{"compound": "K₃Mo₂O₆F₃", "space_group": "#194", "method": "r2SCAN", "mean Bader charge (K) [e]": 0.90, "mean Bader charge (Mo) [e]": 2.76, "mean Bader charge (O) [e]": -0.99, "mean Bader charge (F) [e]": -0.77}
{"compound": "SrCaB₁₂", "space_group": "#225", "method": "r2SCAN", "mean Bader charge (Sr) [e]": 1.55, "mean Bader charge (Ca) [e]": 1.58, "mean Bader charge (B) [e]": -0.26}
{"compound": "Pu₄PI₅", "space_group": "#12", "method": "r²SCAN+U", "mean Bader charge (Pu) [e]": 1.37, "mean Bader charge (P) [e]": -1.88, "mean Bader charge (I) [e]": -0.72}
{"compound": "CeRh₄B₄", "space_group": "#137", "method": "r2SCAN", "mean Bader charge (Ce) [e]": 1.66, "mean Bader charge (Rh) [e]": -0.28, "mean Bader charge (B) [e]": -0.13}
{"compound": "Y4Ni3Ge", "space_group": "Pmm2", "method": "r2SCAN", "mean Bader charge (Y) [e]": 1.54, "mean Bader charge (Ni) [e]": -1.48, "mean Bader charge (Ge) [e]": -1.70}
{"compound": "AgNpTiO₆", "space_group": "#163", "method": "r2SCAN", "mean Bader charge (Ag) [e]": 0.89, "mean Bader charge (Np) [e]": 2.88, "mean Bader charge (Ti) [e]": 2.29, "mean Bader charge (O) [e]": -1.01}
{"compound": "LaAgSnSe3", "space_group": "P21/m", "method": "r²SCAN+rVV10", "mean Bader charge (Ag) [e]": 0.21, "mean Bader charge (La) [e]": 1.81, "mean Bader charge (Sn) [e]": 0.97, "mean Bader charge (Se) [e]": -1.00}
{"compound": "WNi2Ir2", "space_group": "C2/m", "method": "r2SCAN", "mean Bader charge (W) [e]": 1.12, "mean Bader charge (Ni) [e]": 0.03, "mean Bader charge (Ir) [e]": -0.59}
{"compound": "YGaF₆", "space_group": "#12", "method": "r²SCAN+rVV10", "mean Bader charge (Y) [e]": 2.45, "mean Bader charge (Ga) [e]": 2.21, "mean Bader charge (F) [e]": -0.78}
{"compound": "Ni₃Rh₂Pt₃", "space_group": "#71", "method": "r2SCAN", "mean Bader charge (Ni) [e]": 0.40, "mean Bader charge (Rh) [e]": 0.03, "mean Bader charge (Pt) [e]": -0.42}
{"compound": "In₂CrTe₄", "space_group": "#164", "method": "r²SCAN+rVV10", "mean Bader charge (In) [e]": 0.76, "mean Bader charge (Cr) [e]": 0.95, "mean Bader charge (Te) [e]": -0.62}
{"compound": "CaAu₂S₂", "space_group": "#141", "method": "r2SCAN", "mean Bader charge (Ca) [e]": 1.57, "mean Bader charge (Au) [e]": 0.08, "mean Bader charge (S) [e]": -0.86}
{"compound": "Cu₆AuSn", "space_group": "#187", "method": "r2SCAN", "mean Bader charge (Cu) [e]": 0.06, "mean Bader charge (Au) [e]": -0.59, "mean Bader charge (Sn) [e]": 0.25}
{"compound": "Ba2Mg4Sn3Ge", "space_group": "P-4m2", "method": "r2SCAN", "mean Bader charge (Ba) [e]": 1.23, "mean Bader charge (Mg) [e]": 1.45, "mean Bader charge (Sn) [e]": -2.25, "mean Bader charge (Ge) [e]": -1.51}
{"compound": "Lu₂In", "space_group": "#194", "method": "r2SCAN", "mean Bader charge (Lu) [e]": 1.08, "mean Bader charge (In) [e]": -2.17}
{"compound": "C14H15FeNO2", "space_group": "P21", "method": "r²SCAN+rVV10", "mean Bader charge (N) [e]": -1.25, "mean Bader charge (H) [e]": 0.11, "mean Bader charge (Fe) [e]": 0.84, "mean Bader charge (C) [e]": 0.08, "mean Bader charge (O) [e]": -1.16}